Simulation summary

Sr2Pd2Ag (space group Immm) was studied in r2SCAN meta-GGA (remark: without LO-TO splitting), where its ω_max(Γ) equals 158 1/cm.
Within PET-OMat-S (machine-learned potential), intermetallic TiTcPdAl (space group F-43m) (remark: without LO-TO splitting) is found to have an ω_max(Γ) of 296 1/cm.